{"compound": "tetragonal intermetallic LaMgIn5", "space_group": "P4/mmm", "method": "DFT-r2SCAN", "crystallographic density Dx [g/cm³]": 6.49, "energy above the convex hull of competing phases [meV atom⁻¹]": 33, "cohesion energy [eV atom⁻¹]": 2.87, "electronic density of states at the Fermi level N(EF) [per eV per atom]": 0.36}
{"compound": "monoclinic VO(SeO3) (vanadyl selenite)", "space_group": "P21/c", "system": "(100) slab", "method": "DFT-r2SCAN", "specific surface energy [J/m²]": 0.18}
{"compound": "orthorhombic copper nickel oxide Cu2NiO3(001) slab", "space_group": "Pmmn", "system": "slab: large", "method": "the study of adsorption in HSE06 (starting from r²SCAN's structures)", "energy of hydrogen adsorption with the Heyd–Scuseria–Ernzerhof (HSE06) functional [eV]": 0.049}
{"compound": "orthorhombic intermetallic Ca3Ga3Al2(010) slab", "space_group": "Cmcm", "method": "DFT-r2SCAN", "remark": "on (010), C next to Ca, H to Ca and Ga", "dissociation barrier of adsorbed CH4 (r2SCAN) [eV]": 1.36, "dissociative adsorption barrier of gas-phase CH4 (r2SCAN) [eV]": 1.195, "energy of dissociatively adsorbed CH4 with adjacent fragments, using the r²SCAN functional [eV]": 0.57, "transition-state (TS) energy for CH4 splitting at the r2SCAN level [eV]": 1.19}